Calculated properties

| formula | space group | theory | result |
|---|---|---|---|
| Zr₄MnBi | Pnma | r²SCAN | n(Bi 6p) per atom summed over filled states 3.6; Bi 6p-band center vs. EF (occupied states) -3.43 eV |
| Ba₃In₃Sn | C2/m | r²SCAN | n(Ba 5p) per atom summed over filled states 6.0; Ba 5p-band center vs. EF (occupied states) -14.19 eV; n(In 5s) per atom summed over filled states 1.5; In 5s-band center vs. EF (occupied states) -5.03 eV; n(In 5p) per atom summed over filled states 2.6; In 5p-band center vs. EF (occupied states) -1.58 eV |
| Na₂Ca₃I₈ | C2/m | r²SCAN+rVV10 | n(I 5p) per atom summed over filled states 5.7; centre of gravity of the occupied I 5p states with respect to the top of the valence band -1.17 eV |
| SrMg₄Al | Pmma | r²SCAN | n(Al 3p) per atom summed over filled states 3.9; Al 3p-band center vs. EF (occupied states) -2.19 eV |
| LaAgSn₂ | Cmcm | r²SCAN | n(Sn 5s) per atom summed over filled states 1.4; Sn 5s-band center vs. EF (occupied states) -8.06 eV; n(Sn 5p) per atom summed over filled states 2.9; Sn 5p-band center vs. EF (occupied states) -3.15 eV |
| Gd₂InGe₂ | P4/mbm | r²SCAN | n(Gd 5d) per atom summed over filled states 2.2; Gd 5d-band center vs. EF (occupied states) -2.52 eV; n(Gd 4f) per atom summed over filled states 7.1; Gd 4f-band center vs. EF (occupied states) -5.55 eV; n(In 5s) per atom summed over filled states 1.1; In 5s-band center vs. EF (occupied states) -5.62 eV |
| RbNaMnCl6 | P312 | r²SCAN+U+rVV10 | n(Rb 4p) per atom summed over filled states 6.0; centre of gravity of the occupied Rb 4p states with respect to the top of the valence band -8.51 eV; n(Mn 3d) per atom summed over filled states 5.0; centre of gravity of the occupied Mn 3d states with respect to the top of the valence band -3.74 eV; n(Cl 3p) per atom summed over filled states 5.5; centre of gravity of the occupied Cl 3p states with respect to the top of the valence band -1.30 eV |
| ZrMoP | Pnma | r²SCAN | n(Zr 4d) per atom summed over filled states 3.2; Zr 4d-band center vs. EF (occupied states) -2.90 eV; n(Mo 4d) per atom summed over filled states 5.4; Mo 4d-band center vs. EF (occupied states) -2.99 eV; n(P 3p) per atom summed over filled states 3.6; P 3p-band center vs. EF (occupied states) -5.07 eV |